Simulation summary

According to HSE06@PBE, rhombohedral LaYAl2O6 [R32, No. 155] (-1% [0001] uniaxial strain) has a computed smallest direct gap of 6.733 eV.
At the LDA+SOC level, simple cubic elemental bismuth shows a density of states within about 0.2 eV of the Fermi level of 0.602 states/eV per atom and a mean Fermi velocity of 12.11 10⁵ m/s.